DFT results

formula, space group, system, theory, remark, result
MgRhPd6, P4/mmm, -, r2SCAN meta-GGA, -, plasma frequency 4.55 eV; rms Fermi velocity 3.68 ×10⁵ m/s; resistivity times mean free path 11.2 ×10⁻¹⁶ Ω m²; lowest plasma frequency 3.74 eV; highest plasma frequency 4.91 eV; resistivity times mean free path along best axis 9.56 ×10⁻¹⁶ Ω m²
rhombohedral Y3ZrCo8, R3m, -, r2SCAN meta-GGA, -, "electrons per atom (filled shells, Y 4d) 2.4; band centre from the Fermi level (filled shells, Y 4d) -2.46 eV; electrons per atom (filled shells, Zr 4d) 3.1; band centre from the Fermi level (filled shells, Zr 4d) -2.42 eV; electrons per atom (filled shells, Co 3d) 7.8; band centre from the Fermi level (filled shells, Co 3d) -2.21 eV"
monoclinic C6H14Cl2CuN6O4, P21/c, -, HSE06 hybrid DFT, -, sizes of the largest moments within atomic spheres (Cu) 0.69 μB
trigonal AcZnSnH, P3m1, -, r2SCAN meta-GGA, -, distance to the next valence band 0.00 eV
trigonal KAgRhF6, P312, -, r2SCAN meta-GGA, -, magnetisation 0.075 T; spin polarisation at Fermi level -100 %
tetragonal NiPt9Ga2, P4/mmm, -, r2SCAN meta-GGA, -, quadrupole coupling size (Ga) 0.877 MHz; highest NQR line (Ga) 0.469 MHz
Ti2Fe2CoIrAl2, P-4m2, -, r2SCAN meta-GGA, -, shear modulus 147 GPa; Young's modulus 360 GPa; Poisson ratio 0.22; density 8.46 g/cm³; hydrostatic bulk modulus 218 GPa; universal anisotropy index 0.00
monoclinic RbCu2F7, C2/c, -, r2SCAN meta-GGA, -, energy above hull 70 meV/atom; cohesive energy 3.39 eV/atom; density 4.05 g/cm³
orthorhombic Mg5Au6Zn, Immm, -, r2SCAN meta-GGA, -, colour CIELAB (L*) 95; colour CIELAB (a*) -1; colour CIELAB (b*) 0.00; colour CIELAB (C*) 1
orthorhombic Rh6IrPt5, Immm, 193Ir Mössbauer spectrum, r2SCAN meta-GGA, -, isomer shift against Ir metal (Ir) 0.27 mm/s
tetragonal Hf2MnNi9, P4/mmm, -, r2SCAN meta-GGA, -, site moments (Hf) -0.04 μB; site moments (Mn) 3.71 μB
monoclinic thallium copper carbonate, P21/c, -, r2SCAN meta-GGA, -, bulk modulus 27 GPa
hexagonal CeNiAs, P-6m2, -, r2SCAN meta-GGA, -, site moments (Ce) 0.88 μB; site moments (Ni) -0.15 μB
Fe4Ir2AlSi, P-4m2, -, r2SCAN meta-GGA, -, wavelength (dip in reflectance) 420 nm; reflectance (dip in reflectance) 42 %
Pd2PtAl, I4/mcm, -, r2SCAN meta-GGA, -, colour CIELAB (L*) 83; colour CIELAB (a*) -3; colour CIELAB (b*) 4; colour CIELAB (C*) 5
cubic Cs4Au3, I-43d, -, r2SCAN meta-GGA, -, formation energy -0.31 eV per atom
Ba3Al2N4, C2/c, -, r2SCAN meta-GGA, -, electron density of states mass 1.2 m_e; effective density of conduction states at 300 K 3.5e+19 per cm³; distance to the next conduction band 0.26 eV; hole mass 1.7 m_e; hole density of states mass 4.5 m_e; effective density of valence states at 300 K 2.4e+20 per cm³
monoclinic SrGe2O3S2, P21/c, -, r2SCAN meta-GGA, -, elastic constant (C46) 0.5 GPa
tetragonal SrEuBr2F2, P4mm, -, r2SCAN+rVV10, -, magnetic moment 1.17 μB per atom
tetragonal Mg5Ag4In4, I4/m, -, r2SCAN meta-GGA, -, mean Bader charge (Mg) 1.43 e; mean Bader charge (Ag) -1.60 e; mean Bader charge (In) -0.19 e
Rb2NpO2Cl4, C2/m, -, r2SCAN+rVV10, -, volume 25.5 Å³ per atom
Hf2ZrFe9, R-3m, -, r2SCAN meta-GGA, -, resistivity times mean free path along worst axis 23.3 ×10⁻¹⁶ Ω m²; spin polarisation of current 13 %
cubic NaLi4Ag3F12, Im-3, -, r2SCAN meta-GGA, -, magnetisation 0.11 T; spin polarisation at Fermi level 100 %
monoclinic HfNiZn11, C2/m, -, r2SCAN meta-GGA, -, states at the Fermi level 0.27 per eV per atom
orthorhombic Ba2AlGe, Amm2, -, r2SCAN meta-GGA, -, formation energy -0.51 eV per atom
tetragonal Sr4YMg5, P4/mmm, -, r2SCAN meta-GGA, -, site moments (Y) 0.12 μB
orthorhombic LaMg4Al2, Cmmm, -, r2SCAN meta-GGA, "metallic, and in good metals electrons carry most of the heat", bulk over shear modulus 1.56; longitudinal sound speed 5.60 km/s; transverse sound speed 3.29 km/s; mean sound speed 3.65 km/s; Debye temperature 378 K; minimum lattice thermal conductivity 0.82 W/(m K)
cubic U3Au3Sn4, I-43d, -, r2SCAN meta-GGA, -, formation energy -0.41 eV per atom
LaAm4O(BO3)3, Cm, -, r2SCAN meta-GGA, -, calculated band gap with spin-orbit coupling 0.00 eV
orthorhombic Y2Zn3Al, Fmmm, -, r2SCAN meta-GGA, -, unscreened plasma energy of free electrons 4.21 eV; least unscreened plasma energy over polarisations 4.07 eV; lowest plasmon 13.46 eV; plasmonic quality −ε1/ε2 at 633 nm 0.50; sunlight absorbed by an opaque piece 41 %; daylight through a 10 nm film 45 %
monoclinic Ba4AcIr3O12, C2/m, -, r2SCAN meta-GGA, -, magnetic moment 0.00 μB per atom
orthorhombic Rb2CuCoF6, Cmmm, -, HSE06 hybrid DFT, -, sizes of the largest moments within atomic spheres (Co) 2.62 μB; sizes of the largest moments within atomic spheres (Cu) 0.81 μB